When the (11-20) surface of IrCo2NiGa4 in R-3m (8.2 Å film) is calculated with r2SCAN, the surface energy σ is 1.40 J m-2.
We ran r2SCAN on the Al$_3$Ni$_2$Rh (101) surface in P4/mmm (13.8 Å thick film) and found that its surface energy σ is 2.38 J m-2.
When the Cr$_3$Si$_4$ (110) surface in I4/mmm (4.3 Å thick film) is calculated with mBEEF (remark: doubtful: it includes the strain energy of another functional's geometry), the surface energy σ is 1.73 J m-2.
We ran PET-OMat-S (machine-learned potential) on the Al$_2$FeSc (110) surface in P4/mmm (4.1 Å thick film) and found that its surface energy σ is 1.44 J m-2.
When the AsSn$_2$Te (11$\bar{2}$0) surface in R$\bar{3}$m (8.4 Å thick film) is calculated with r2SCAN, the surface energy σ is 0.28 J m-2.
We ran r2SCAN+rVV10 on the Co$_2$IrW (110) surface in Cmcm (9.1 Å thick film) (remark: doubtful: it includes the strain energy of another functional's geometry) and found that its surface energy σ is 3.02 J m-2.
When the Se$_3$Ti$_2$ (010) surface in P2$_1$/m (8.8 Å thick film) is calculated with PBEsol, the surface energy σ is 0.83 J m-2.
We ran PET-OMat-S (machine-learned potential) on the GeMg$_4$Rh$_2$Sn (11$\bar{2}$0) surface in P$\bar{6}$m2 (6.6 Å thick film) and found that its surface energy σ is 0.95 J m-2.
We ran HSE06 on the IrSSb (100) surface in Pca2$_1$ (6.0 Å thick film) and found that its surface energy σ is 1.22 J m-2.
When the Ir$_2$La$_5$ (001) surface in C2/c (10.9 Å thick film) is calculated with r2SCAN, the surface energy σ is 0.95 J m-2.
When the (110) surface of Ta3W5 in P4/mmm (6.8 Å film) is calculated with HISS (remark: doubtful: it includes the strain energy of another functional's geometry), the surface energy σ is 3.76 J m-2.
When the η-AuSn$_4$ (001) surface in Ccce (6.5 Å thick film) is calculated with SevenNet-l3i5 (machine-learned potential), the surface energy σ is 0.26 J m-2.
When the Pd$_2$YZn$_4$ (100) surface in P4$_2$/mnm (3.7 Å thick film) is calculated with r2SCAN+D3(BJ)-ATM, the surface energy σ is 1.61 J m-2.
We ran PBEsol on the stannite CFTS (100) surface (10.8 Å thick film) (remark: not the ground state) and found that its surface energy σ is 0.80 J m-2.
We ran optPBE-vdW on the CdPb$_5$Se$_6$ (010) surface in C2/m (12.8 Å thick film) (remark: doubtful: it includes the strain energy of another functional's geometry) and found that its surface energy σ is 0.43 J m-2.
When the Pt$_4$Ru$_5$ (001) surface in I4/mmm (5.7 Å thick film) is calculated with PBEsol, the surface energy σ is 3.01 J m-2.
We ran HSE06 on the BaCaZn (010) surface in C2/m (6.7 Å thick film) (remark: doubtful: it includes the strain energy of another functional's geometry) and found that its surface energy σ is 0.42 J m-2.
We ran PBEsol on the Cl$_6$LiPbRb (11$\bar{2}$0) surface in P312 (6.6 Å thick film) and found that its surface energy σ is 0.08 J m-2.
When the B$_2$Ni$_5$Zr (100) surface in Immm (6.7 Å thick film) is calculated with r2SCAN, the surface energy σ is 2.64 J m-2.
We ran r2SCAN+D3(BJ) on the AgPd$_4$Sn (100) surface in C2/m (8.4 Å thick film) and found that its surface energy σ is 1.92 J m-2.
When the (010) surface of Cu2ZnSiS3Te in Cm (11.3 Å film) is calculated with r2SCAN, the surface energy σ is 0.48 J m-2.
When the InNiPdZn (110) surface in F$\bar{4}$3m (8.7 Å thick film) is calculated with LDA (remark: doubtful: it includes the strain energy of another functional's geometry), the surface energy σ is 1.60 J m-2.
When the Ge$_2$MoSi$_4$Ti$_2$ (001) surface in C222 (13.1 Å thick film) is calculated with PBEsol, the surface energy σ is 2.22 J m-2.
We ran optB88-vdW on the CuSr (11$\bar{2}$0) surface in R$\bar{3}$m (6.4 Å thick film) (remark: doubtful: it includes the strain energy of another functional's geometry) and found that its surface energy σ is 0.68 J m-2.
We ran LDA on the CrIr$_2$Rh (100) surface in I4/mmm (7.5 Å thick film) (remark: doubtful: it includes the strain energy of another functional's geometry) and found that its surface energy σ is 3.71 J m-2.
When the AlCa$_2$Zn$_3$ (010) surface in Cm (4.5 Å thick film) is calculated with r2SCAN, the surface energy σ is 0.99 J m-2.
We ran PET-OMat-S (machine-learned potential) on the (11-20) surface of Ba2Pd6CuP in R-3m (10.2 Å film) and found that its surface energy σ is 0.79 J m-2.
When the GeRh$_2$SiZn$_4$ (11$\bar{2}$0) surface in P$\bar{6}$m2 (8.1 Å thick film) is calculated with PBEsol (remark: doubtful: the cells may differ in a second way, such as a distortion that only some of them made, so their differences needn't come from the stated change), the surface energy σ is 1.38 J m-2.
We ran HSE06 on the (100) surface of Ag3Al in C2/m (8.0 Å film) (remark: doubtful: it includes the strain energy of another functional's geometry) and found that its surface energy σ is 0.99 J m-2.
We ran LDA on the GaLa$_2$N$_3$ (001) surface in C2/c (11.9 Å thick film) (remark: doubtful: it includes the strain energy of another functional's geometry) and found that its surface energy σ is 1.48 J m-2.
When the CaS$_5$Sr$_4$ (100) surface in I4/mmm (4.2 Å thick film) is calculated with HSE06, the surface energy σ is 0.72 J m-2.
We ran SevenNet-0 (machine-learned potential) on the Ti$_2$W (010) surface in P2$_1$/m (11.2 Å thick film) and found that its surface energy σ is 2.32 J m-2.